First-principles data

Ce-substituted Pca2₁ Hf0.5Zr0.5O2, 6.25% of cation sites, (001) film at -3% biaxial strain, one quasi-random Hf15Zr15Ce2O64 cell, lowest unconstrained path found for polarization reversal in 32 formula units | r2SCAN+rVV10 | volume per cation site (at the transition state): 32.66 Å³ | computed band gap (at the transition state): 2.45 eV
wurtzite-type GaN with boron substituted on 4.17% of the cation sites, (0001) film at -2% biaxial strain, one quasi-random Ga46B2N48 cell | r2SCAN+rVV10 | volume per cation site: 21.40 Å³ | c/a ratio: 1.679 | mean internal parameter u: 0.3715 | mean in-plane stress (positive if tensile): -10.0 GPa
Sr-doped antipolar orthorhombic Pbca HfO2 with 3.12% Sr on the cation sites and 1.56% charge-compensating O vacancies on the O sites, clamped to the polar phase's (001) plane at -3% biaxial strain, in its own lowest orientation, one quasi-random Hf31SrO63 cell | r2SCAN+rVV10 | volume per cation site: 32.73 Å³ | mean in-plane stress (positive if tensile): -4.2 GPa
polar o-ZrO2 with 9.38% of the cations replaced by Co and 4.69% of the O sites left vacant as compensation, stress-free, one quasi-random Zr29Co3O61 cell | r2SCAN+rVV10 | volume per cation site: 33.76 Å³ | mean polar displacement of the anions from their fluorite sites: 0.205 Å | net spin moment of the cell (from a start with parallel spins): 9 μB
In,Nb-codoped polar orthorhombic HfO2 (Pca2₁) with 12.5% In and 12.5% Nb on the cation sites, stress-free, one quasi-random Hf24In4Nb4O64 cell, uniform polarization reversal through the tetragonal structure | r2SCAN+rVV10 (remark: the tetragonal structure is no minimum here, so the path may pass by others) | volume per cation site (at the transition state): 33.36 Å³ | computed band gap (at the transition state): 3.63 eV
AlN with 16.7% cation-site Lu doping in the layered-hexagonal (h-BN-type) phase, layers held planar, stress-free, one quasi-random Al40Lu8N48 cell | r2SCAN+rVV10 | volume per cation site: 21.36 Å³ | c/a ratio: 1.273
polar o-Hf0.5Zr0.5O2 with 6.25% of the cations replaced by Y and 1.56% of the O sites left vacant as compensation, (001) film at -2% biaxial strain, one quasi-random Hf15Zr15Y2O63 cell | r2SCAN+rVV10 | volume per cation site: 32.96 Å³ | mean polar displacement of the anions from their fluorite sites: 0.284 Å | mean in-plane stress (positive if tensile): -9.7 GPa
wurtzite-type ZnO with magnesium substituted on 75% of the cation sites, stress-free, one quasi-random Mg36Zn12O48 cell | r2SCAN+rVV10 | volume per cation site: 23.43 Å³ | c/a ratio: 1.558 | mean internal parameter u: 0.3898
wurtzite AlN with Gd on 16.7% of the cation sites, stress-free, one quasi-random Al40Gd8N48 cell, lowest unconstrained path found for polarization reversal in 48 formula units | r2SCAN+rVV10 (remark: 4f levels left out) | volume per cation site (at the transition state): 23.36 Å³ | c/a ratio (at the transition state): 1.588 | computed band gap (at the transition state): 3.31 eV
t-ZrO2:Gd (P42/nmc) with 6.25% Gd on the cation sublattice and 1.56% charge-compensating V_O on the O sublattice, clamped to the polar phase's (001) plane at +3% biaxial strain, in its own lowest orientation, one quasi-random Zr30Gd2O63 cell | r2SCAN+rVV10 (remark: the tetragonal cell is distorted, and is tetragonal only on average) | volume per cation site: 36.10 Å³ | mean in-plane stress (positive if tensile): 6.4 GPa
polar orthorhombic Hf0.5Zr0.5O2 (space group Pca2₁), (111) film at 0% biaxial strain, one quasi-random Hf16Zr16O64 cell | r2SCAN+rVV10 | volume per cation site: 33.50 Å³ | mean polar displacement of the anions from their fluorite sites: 0.288 Å | mean in-plane stress (positive if tensile): 0.1 GPa
Ti-substituted Pca2₁ ZrO2, 6.25% of cation sites, (111) film at +1% biaxial strain, one quasi-random Zr30Ti2O64 cell, uniform polarization reversal with oxygen crossing the cation planes, through Pbcm | r2SCAN+rVV10 | volume per cation site (at the transition state): 33.40 Å³ | computed band gap (at the transition state): 3.49 eV
polar o-ZrO2 with 3.12% of the cations replaced by Mg and 1.56% of the O sites left vacant as compensation, (111) film at -1% biaxial strain, one quasi-random Zr31MgO63 cell, uniform polarization reversal through the tetragonal structure | r2SCAN+rVV10 | volume per cation site (at the transition state): 33.62 Å³ | computed band gap (at the transition state): 4.24 eV
NaCl-type GaN with 25% Zn and 25% Si substitution on the cation sublattice, stress-free, one quasi-random Ga24Zn12Si12N48 cell | r2SCAN+rVV10 | volume per cation site: 18.24 Å³
wurtzite GaN with B on 8.33% of the cation sites, (0001) film at -2% biaxial strain, one quasi-random Ga44B4N48 cell | r2SCAN+rVV10 | volume per cation site: 20.89 Å³ | c/a ratio: 1.680 | mean internal parameter u: 0.3723 | mean in-plane stress (positive if tensile): -10.2 GPa
polar o-Hf0.5Zr0.5O2 with 6.25% of the cations replaced by Ga and 1.56% of the O sites left vacant as compensation, (111) film at -1% biaxial strain, one quasi-random Hf15Zr15Ga2O63 cell, uniform polarization reversal through the tetragonal structure | r2SCAN+rVV10 (remark: the tetragonal structure is distorted) | volume per cation site (at the transition state): 33.41 Å³ | computed band gap (at the transition state): 4.02 eV
t-ZrO2 (P42/nmc), clamped to the polar phase's (111) plane at -2% biaxial strain, in its own lowest orientation | r2SCAN+rVV10 | volume per cation site: 33.32 Å³ | mean in-plane stress (positive if tensile): -3.6 GPa
polar orthorhombic (Pca21) ZrO2 with Gd on 12.5% of the cation sites, Si on 6.25% of the cation sites and compensating vacancies on 3.12% of the O sites, stress-free, one quasi-random Zr26Gd4Si2O62 cell | r2SCAN+rVV10 (remark: the polar phase is strongly distorted) | volume per cation site: 34.43 Å³ | mean polar displacement of the anions from their fluorite sites: 0.227 Å
wurtzite-type Al0.83Sc0.17N with lutetium substituted on 16.7% of the cation sites, stress-free, one quasi-random Al32Sc8Lu8N48 cell, lowest unconstrained path found for polarization reversal in 48 formula units | r2SCAN+rVV10 | volume per cation site (at the transition state): 23.98 Å³ | c/a ratio (at the transition state): 1.536 | computed band gap (at the transition state): 3.16 eV
wurtzite-phase AlN in which 4.17% vacancies on the cation sublattice are compensated by 4.17% vacancies on the nitrogen sublattice, stress-free, Al46N46 cell | r2SCAN+rVV10 | volume per cation site: 21.03 Å³ | c/a ratio: 1.594 | mean internal parameter u: 0.3966
polar o-Hf0.5Zr0.5O2 with 3.12% of the cations replaced by Ba and 1.56% of the O sites left vacant as compensation, stress-free, one quasi-random Zr16Hf15BaO63 cell, uniform polarization reversal with oxygen crossing the cation planes, through Pbcm | r2SCAN+rVV10 | volume per cation site (at the transition state): 33.10 Å³ | computed band gap (at the transition state): 4.08 eV
(Na, In)-codoped w-ZnO with Na on 4.17% and In on 4.17% of cation sites, stress-free, one quasi-random Zn44Na2In2O48 cell | r2SCAN+rVV10 | volume per cation site: 23.91 Å³ | c/a ratio: 1.603 | mean internal parameter u: 0.3815
tetragonal HfO2 (P42/nmc) with cation sites 6.25% occupied by La and O sites 1.56% vacant for compensation and 3.12% vacant uncompensated, stress-free, one quasi-random Hf30La2O61 cell | r2SCAN+rVV10 (remark: the tetragonal cell is distorted, and is tetragonal only on average) | volume per cation site: 33.52 Å³
wurtzite-type AlN with lutetium substituted on 50% of the cation sites, stress-free, one quasi-random Al24Lu24N48 cell | r2SCAN+rVV10 | volume per cation site: 26.06 Å³ | c/a ratio: 1.477 | mean internal parameter u: 0.4058